Compound, Symmetry, System, Theory, Result, experiment
KLaTiO4, "P4/nmm, no. 129", -, r²SCAN+rVV10, crystal density 4.91 g/cm3; energy relative to competing phases -23 meV/atom; energy of cohesion 6.38 eV/atom, -
BaSrInSbO6, "F-43m, no. 216", -, r2SCAN, crystal density 6.67 g/cm3; energy relative to competing phases 24 meV/atom; energy of cohesion 4.97 eV/atom, -
Ba4In2Te2Se5, P4/mbm, -, r2SCAN, crystal density 5.50 g/cm3; energy relative to competing phases 0 meV/atom; energy of cohesion 4.03 eV/atom, -
Ti2VO5, C2/c, -, r²SCAN+U+rVV10, crystal density 4.43 g/cm3; energy relative to competing phases 13 meV/atom, -
Hf5Si3, "P63/mcm, no. 193", -, PBEsol, crystal density 11.26 g/cm3; energy relative to competing phases 34 meV/atom; Fermi-level density of states 0.38 per eV per atom, "density = 10.8 g/cm³ (D8_8 hexagonal, calculated from lattice constants)"
NaOCN, "R3m, no. 160", -, r2SCAN, crystal density 1.95 g/cm3; energy relative to competing phases 79 meV/atom; energy of cohesion 5.12 eV/atom, density = 1.937 g/cm³ (F5_1 type)
ZrRhZn, "Cmcm, no. 63", -, r2SCAN, crystal density 8.55 g/cm3; energy relative to competing phases -41 meV/atom; energy of cohesion 4.92 eV/atom; Fermi-level density of states 0.47 per eV per atom, -
NiPdTe, Pnma, -, r2SCAN, crystal density 9.75 g/cm3; energy of cohesion 3.91 eV/atom; Fermi-level density of states 0.48 per eV per atom, -
AgIn, Pnma, -, r2SCAN, crystal density 8.88 g/cm3; energy relative to competing phases 33 meV/atom; energy of cohesion 2.66 eV/atom; Fermi-level density of states 0.31 per eV per atom, -
Ca2HgSe3, C2/c, -, r²SCAN+rVV10, crystal density 5.70 g/cm3; energy relative to competing phases 96 meV/atom; energy of cohesion 3.76 eV/atom, -
CNSF5, "Pnma, no. 62", -, r²SCAN+rVV10, crystal density 2.40 g/cm3; energy relative to competing phases 445 meV/atom; energy of cohesion 3.62 eV/atom, -
ThNi2Ge2, "I4/mmm, no. 139", -, r2SCAN, crystal density 9.80 g/cm3; energy relative to competing phases 21 meV/atom; energy of cohesion 5.32 eV/atom; Fermi-level density of states 0.50 per eV per atom, -
Y8Ta8Pt48O, I4mm, no spin, r2SCAN, crystal density 17.95 g/cm3; energy of cohesion 6.56 eV/atom; Fermi-level density of states 0.13 per eV per atom, -
Pt6GaGe, "I-42m, no. 121", -, r2SCAN, crystal density 18.02 g/cm3; energy relative to competing phases 0 meV/atom; energy of cohesion 5.50 eV/atom; Fermi-level density of states 0.55 per eV per atom, -
Th3Tl5, "Cmcm, no. 63", -, r2SCAN, crystal density 12.52 g/cm3; energy relative to competing phases -8 meV/atom; energy of cohesion 3.78 eV/atom; Fermi-level density of states 0.53 per eV per atom, -
YMg2Si2, P-3m1, -, r2SCAN, crystal density 2.84 g/cm3; energy relative to competing phases 132 meV/atom; energy of cohesion 3.73 eV/atom; Fermi-level density of states 0.40 per eV per atom, -